Simulation summary

## Cr$_{3}$NaO$_{8}$ [C2/m, monoclinic], transition: Néel
HSE06 fit to orders results
Curie-Weiss temperature from HSE06 energy mapping: -3 K